Simulation summary

Pd3Te2Se6 in R-3
functional: r²SCAN
absorption of a small sphere in water (400 to 700 nm): 18 μm²/μm³
absorption of a small sphere in water (700 to 1350 nm): 9.4 μm²/μm³